r²SCAN+rVV10 run on clean 2×1-reconstructed Si(001) surface, band of the antisymmetric Si-H stretch of SiH2 bonded to Si (mixed with the Si-H stretch of SiH2 bonded to Ge and Si; one mode per cell) at the reacting site after the step Si2H6(g) → Si2H5* + H* (at the two atoms of one dimer (bare Si and bare Ge)), 2.4 nm² cell (remark: not checked against measurements; this method's intensities are noisy on Si and Ge, and weak ones by twofold or more; the product may have lower forms) finished: I_IR per cell (E ⊥ surface) = 39 km/mol
rev-vdW-DF2 run on (101)-oriented alpha-cristobalite SiO2 with 4.9 Q3 Si-OH surface sites per nm², band of the O-H stretch of hydrogen-bonded OH bonded to Si (2 modes per cell) at the reacting site before the step Hf-O-H* + HfCl4 → Hf-O-HfCl3* + HCl (earlier: HfCl4 binds at O-H and loses Cl as HCl, then H2O replaces the grafted group's Cl with OH, releasing HCl (three times)), 1.6 nm² cell (remark: not checked against measurements) finished: I_IR per cell (E ⊥ surface) = 440 km/mol